Simulation summary

| crystal | symmetry | system | lab value | theory | result |
|---|---|---|---|---|---|
| Mg2Hf | I4/mmm | - | - | r2SCAN | theoretical density 5.80 g cm⁻³; energy of cohesion 3.18 eV atom⁻¹ |
| CrB-type CaSi | - | - | - | r2SCAN | ωp,min over all directions 1.93 eV; largest principal value of the plasma frequency tensor 3.32 eV; rms Fermi velocity 4.33 10⁵ m/s; resistivity–MFP product 31.0 10⁻¹⁶ Ω m²; ρλ along the best axis 22.0 10⁻¹⁶ Ω m²; ρλ figure of merit along the least favorable axis 51.8 10⁻¹⁶ Ω m² |
| CuS | P42/mmc | - | CuS (P63/mmc): cohesive energy 670.2 kJ/mol (298.15 K, atomisation enthalpy at 298 K); CuS (covellite, P63/mmc): density 4.64 g/cm³ (294.35 K, natural mineral) | r²SCAN+rVV10 | theoretical density 4.51 g cm⁻³; formation energy ΔEcp relative to the most competing phases 95 meV atom⁻¹; energy of cohesion 3.80 eV atom⁻¹; density of states at the Fermi level 0.39 per eV per atom |
| Li5Pt3Sb3 | R3m | - | - | r2SCAN | solar absorptivity of a planar surface 34 %; negative of the ratio of the real to the imaginary part of the permittivity at 633 nm 0.95; power reflection coefficient at 633 nm 64 %; daylight transmittance at a film thickness of 10 nm 49 %; reflectance difference between polarizations at 633 nm 20 points; median-to-maximum ratio of the plasma frequencies along the three principal axes 1 |
| Li2AuN3 | R-3m | - | - | r2SCAN | cell volume per atom 11.1 Å³ per atom |
| LiNi2Sn2 | P-6m2 | - | - | r2SCAN | intrinsic resistivity at 300 K 9.3 μΩ cm |
| La3GaN | R-3c | - | - | PBEsol | theoretical density 6.67 g cm⁻³; density of states at the Fermi level 0.58 per eV per atom |
| PbAs2O6 | P-31m | temperature: 300 | - | r2SCAN | κL along the highest-κ direction at 300 K (r2SCAN, BTE) 10.28 W m⁻¹ K⁻¹; minimum over directions of the r2SCAN lattice thermal conductivity (LTC) at 300 K 3.39 W m⁻¹ K⁻¹; ratio of the largest to the smallest principal lattice thermal conductivity at 300 K calculated with r2SCAN 3.0; isotope-pure κph at T = 300 K, averaged over directions (BTE, r2SCAN) 8.00 W m⁻¹ K⁻¹; mean relative phonon linewidth at 300 K (r2SCAN) 1.3 %; coherence fraction κC/(κP + κC) at 300 K from r2SCAN BTE calculations 3 % |
| Zn2(TeO3)Br2 | Pccn | - | - | r²SCAN+rVV10 | formation energy -1.26 eV atom⁻¹ |
| Ge2TeI2 | R3m | - | - | vdW-DF-cx | theoretical density 5.55 g cm⁻³ |
| CaLaO(BO3) | R3 | - | - | DD-r²SCANH with spin-orbit coupling | theoretical energy band gap 6.90 eV |
| YInS2 | P-3m1 | - | - | r2SCAN | r²SCAN mean hole effective mass mh* 0.35 mₑ; conduction-band density of states effective mass 0.88 mₑ; electron effective mass in the lightest direction 0.22 mₑ; largest principal value of the conduction-band effective mass tensor 0.35 mₑ; splitting between the lowest and next conduction bands at the conduction band minimum 1.63 eV; m*_DOS,h 0.41 mₑ |